First-principles data

- TlPS₂Se₂ [C2, #5]: r²SCAN (remark: doubtful) average electron effective mass 0.34 mₑ